Simulation summary

1. Nb₄Fe₂Ge [Cmmm, orthorhombic]: r²SCAN total magnetic moment per atom 0.00 μ_B/atom
2. AcNiO₂ [P4/mmm, tetragonal]: r²SCAN ΔHf -2.41 eV per atom
3. MnAu₂Sn₃ [R3̄c, rhombohedral]: r²SCAN ΔHf -0.10 eV per atom
4. Mn₃Al₄Si₂ [C2, monoclinic]: r²SCAN total magnetic moment per atom 0.08 μ_B/atom
5. Mg₂Ru₂O₇ [I4₁22, tetragonal]: r²SCAN total magnetic moment per atom 0.00 μ_B/atom
6. Nb4Mn8Sn3Ge [Pm-3m]: r²SCAN volume per atom 16.1 Å3/atom
7. Sr₂LuMn₂FeO₉ [Pnma, orthorhombic]: r2SCAN+U volumetric mass density 6.52 g/cc, energy above the convex hull of competing phases 34 meV per atom, density of states at the Fermi energy 0.08 per eV per atom
8. CsSrYAs2 [Cmc21], no spin: r²SCAN volumetric mass density 4.50 g/cc, cohesive energy Ec 3.63 eV per atom